Ba2SrWO6 [C2/m] / G0W0 with the Bethe-Salpeter equation (from r²SCAN) / energy of the lowest direct exciton by G0W0 and the Bethe-Salpeter equation 3.94 eV / computed binding energy of the exciton that the optical gap counts 1.00 eV
beta-SiC / G0W0 with the Wannier-Mott model (from r²SCAN) (remark: with the binding by the Wannier-Mott model) / energy of the lowest direct exciton by G0W0 and the Bethe-Salpeter equation 5.95 eV